Calculated properties

compound  system  functional  remark  +2/0 trap level above the GaN valence band edge [eV]
an N vacancy with added F near the interface of pseudomorphic Al0.25Ga0.75N on GaN(0001)  1.0 Å into the Al0.25Ga0.75N from interface 1, the Ga face, (0001), of GaN against Al0.25Ga0.75N  HSE06  one site in one model; this method missed its lab check  2.74